Simulation summary

- cubic KSb2 (space group Fd-3m): PBEsol lattice constant a 9.104 Å, mass density 4.976 g/cm³, mean nearest-neighbour (NN) spacing 3.404 Å
- monoclinic CuZr2 (space group C2/m): PBEsol lattice constant a 10.47 Å, unit-cell edge length b 3.205 Å, lattice parameter c 8.092 Å, mass density 7.243 g/cm³, mean nearest-neighbour (NN) spacing 2.637 Å, conventional-cell β 123.8 °
- orthorhombic AgNbO3 (space group Cmcm): PBEsol lattice constant a 7.741 Å, unit-cell edge length b 7.825 Å, lattice parameter c 7.845 Å, mass density 6.955 g/cm³, mean nearest-neighbour (NN) spacing 2.076 Å, distance from silver to the closest atom in its first coordination shell 2.345 Å; vs experimental value: AgNbO3 (phase not stated): density = 6.8 g/cm³ (theoretical (X-ray) density)
- orthorhombic IrMo4Pt3 (space group Pmm2), -2.25% biaxial strain in the (001) plane: LDA lattice constant a 2.647 Å, unit-cell edge length b 4.307 Å, lattice parameter c 9.853 Å, mass density 17.17 g/cm³, mean nearest-neighbour (NN) spacing 2.647 Å, distance from molybdenum to the closest atom in its first coordination shell 2.647 Å